Calculated properties

| formula | symmetry | theory | Tc (anisotropic Eliashberg, r2SCAN) [K] |
|---|---|---|---|
| ScZr₂N₃ | Immm | anisotropic Eliashberg theory in r2SCAN | 3.4 |
| TbYSe₂ | R3̄m | anisotropic Eliashberg theory in r2SCAN | 5.8 |
| ErTi₂Pt₉ | P4/mmm | anisotropic Eliashberg theory in r2SCAN | 0.0 |
| MgZr₃P₄ | Pm3̄m | anisotropic Eliashberg theory in r2SCAN | 2.1 |
| ZrNb2C3 | P-3m1 | anisotropic Eliashberg theory in r2SCAN | 12.1 |
| Zr6TaN7 | R-3 | anisotropic Eliashberg theory in r2SCAN | 18.0 |
| NdZn2Al2 | I4/mmm | anisotropic Eliashberg theory in r2SCAN | 0.0 |
| Zr3Ti2Ir3 | P63/mcm | anisotropic Eliashberg theory in r2SCAN | 3.0 |